Simulation summary

Within DFT-LDA, rutile TiO2 with 1 Ti replaced by Hf in a supercell of 8 formula units ((110) film at 0% biaxial strain, space group C2/m, the ideal rutile cell's axes a ≤ b, single domain at 0 K and fixed strain) (remark: the same calculation in r2SCAN+rVV10 missed its lab check; for one orientation of the dopants; undoped rutile TiO2 comes out much too soft) is found to have a secant permittivity along the film normal between ±1 MV/cm of 124, an induced polarization along the film normal at E = 1 MV/cm of 10.93 μC cm⁻² and a volumetric energy storage density (ESD) at 1 MV/cm applied across the film thickness of 5.17 J/cm³. substitutional F at a site 5.2 Å below the Rh(110) surface was studied in BEEF-vdW on rescaled rev-vdW-DF2 geometries (remark: the same calculation in rev-vdW-DF2 missed its lab check on pure metals), where its substitution energy ΔE_sub (F source: HF gas minus 0.5 H2, Rh sink: solid Rh) equals 3.39 eV. The reaction CH3S* → CH3* + S* at a full inhibitor layer of methanethiol (bound by MeSH → CH3S* + ½ H2; 7.8 per nm²) on clean Mo(110) (1.54 nm² cell) was studied in r2SCAN+rVV10 (remark: this method missed its lab check on layers' densities and losses; the products may lie far above their lowest places), where its reaction energy with products adsorbed equals -0.16 eV. AlH3(N(CH3)3) adsorbed on Al-terminated θ-CuAl2(001) precovered with 2.2 acac per nm² (1.83 nm² cell, acac: acetylacetonate) was studied in optB88-vdW//rev-vdW-DF2 (remark: the same calculation in rev-vdW-DF2 missed its lab check on clean surfaces; the surface itself rearranges; the layer rearranges into a higher form than its reference, and a lower one may exist; the layer has a lower arrangement that the search missed; the clean surface's cell may differ in width), where its adsorption energy difference from the bare surface (positive if weaker) equals 0.17 eV. The reaction Si2H5* → SiH(SiH3)* + H* (decomposition of an adsorbed fragment; the group's H moves to a surface Si atom that is two bonds from its site, and its Si atom bonds to a surface Si atom that is two bonds from its site) at the two atoms of one dimer (Si-Si2H5 and Si-H) on otherwise clean Si(001)-2×1 (2.36 nm² cell) was studied in RPBE//r2SCAN+rVV10 (remark: r2SCAN+rVV10 missed its lab check on barriers; a bare dimer is flat rather than buckled in some state; a lower path may exist; other bonds change too), where its activation barrier equals 1.14 eV and its reverse activation barrier Ea(rev) equals 1.62 eV. Within HSE06 on r2SCAN geometries, an O atom (bonded to 1 In, 2 Ga and 1 Zn; 2.89 Å from the defect) at an O vacancy holding two H (charge 0; as two H on metals; the missing O was bonded to 1 In, 1 Ga and 1 Zn; nearest metals Zn at 2.1 Å, In at 2.1 Å, Zn at 2.7 Å, Ga at 3.0 Å and Ga at 3.1 Å) in amorphous InGaZnO4 (cooled at 3 K/ps) (remark: such values missed their lab check; a learned potential made the glass; the sign means little, as η is near 1) is found to have a ¹⁷O quadrupolar coupling constant C_Q of -3.05 MHz. gaseous TeH(OEt) (name: ethoxohydridotellurium) was studied in binary-encounter-Bethe (BEB) theory on Hartree-Fock orbitals with an ωB97M-V threshold (remark: not checked against measurements), where its peak total electron-impact ionisation cross-section equals 11.9 Å² and its electron impact energy at maximum σ_ion equals 70 eV. aqueous [IrCl6]³⁻ (octahedral, singlet) was studied in ωB97M-V/SMD//B3LYP-D4 with no outer waters, where its highest occupied MO energy equals -7.775 eV, its orbital energy of the possibly diffuse LUMO equals 0.882 eV, its Gibbs energy of solvation in a continuum solvent equals -1499.6 kJ/mol and its μ (center-of-mass origin) equals 0.00 D. Li/In co-substituted wurtzite ZnO with cation-site fractions of 25% Li and 25% In (stress-free, one quasi-random Zn24Li12In12O48 cell) was studied in DFT-LDA (remark: not checked against measurements; the gap is narrow, which makes responses unsure), where its clamped static relative permittivity perpendicular to the c axis equals 10.99 and its static k value along c at fixed strain equals 14.30. The reaction [C4H10O3P]H* + Hf(MeCp)2Me(OMe) → [C4H10O3P]Hf(MeCp)2(OMe)* + CH4 (Hf(MeCp)2Me(OMe) = methoxo(methyl)bis(methylcyclopentadienyl)hafnium) at a full inhibitor layer of butylphosphonic acid (bound by BuPO3H2 → PC4H10O3* + ½ H2; 5.4 per nm²), less one molecule per cell, on clean W(110) (1.48 nm² cell) was studied in rev-vdW-DF2//r2SCAN+rVV10 (remark: not checked against measurements; a spectator ligand has slipped on or left its metal; the reference layer relaxed to a lower form), where its reaction energy with the products still adsorbed, referenced to the separated reactants equals 0.79 eV and its overall reaction energy, separated reactants to separated products equals 0.63 eV. The reaction O-[C4H12NSi]* + WF6 → O-WF5* + [C4H12NSi]F at a full inhibitor layer of bis(dimethylamino)dimethylsilane (bound by SiMe2(NMe2)2 + H* → SiC4H12N* + C2H7N; 1.8 per nm²) on amorphous Al2O3 with 7.2 OH per nm² (1.11 nm² cell) was studied in optB88-vdW//r2SCAN+rVV10 (remark: not checked against measurements; an unconfirmed saddle; one patch of a glass that a learned potential made; the slab has a lower form), where its ΔE‡ relative to the separated reactants equals 0.81 eV and its ΔE‡ (from the adsorbed state) equals 1.30 eV. HF2⁻-mediated Si–O bond breaking with NH4⁺ participation in the SiO2 model compound SiF3-OSiH3 in water (3 further explicit waters, etchant at 1 mol/L, its parts already together, associative path) was studied in ωB97M-V/SMD//B3LYP-D4 (remark: this method missed its lab check), where its relative electronic energy of the product complex (separated reactants set to zero) equals -116.9 kJ/mol. Within B3LYP-D4/C-PCM with no outer waters, aqueous [Hf(NH3)(OH)2(H2O)5]²⁺ (dodecahedral, singlet) is found to have a highest harmonic vibrational frequency of 3831 cm⁻¹. Within DFT-LDA, Hf0.75Zr0.25O2 (polar orthorhombic Pca2₁) doped with Sc on 6.25% of the cation sublattice and charge-balanced by vacancies on 1.56% of O sites (stress-free, one quasi-random Hf23Zr7Sc2O63 cell) (remark: not checked against measurements) is found to have a lattice parameter a of 5.180 angstrom, a cell parameter b of 4.986 angstrom and a unit-cell parameter c of 5.016 angstrom. the yttrium–tin neutral-atom pair in isolation (lowest electronic state found, spin-unrestricted) was studied in scalar-relativistic r2SCAN, where its ⟨S²⟩ at 0.3 Å equals 8.75, its ⟨S²⟩ at 0.35 Å equals 8.76, its ⟨S²⟩ at 0.4 Å equals 3.75, its ⟨S²⟩ at 0.45 Å equals 3.76, its ⟨S²⟩ at 0.5 Å equals 8.77 and its ⟨S²⟩ at 0.6 Å equals 3.77. H migration by the interstitial mechanism in ZrC (space group Fm-3m) (at the highest saddle for diffusion in three dimensions, H next to 4 C and 4 Zr) was studied in r²SCAN, where its Bader charge on H equals -0.25 e and its H Bader volume equals 3.4 Å3.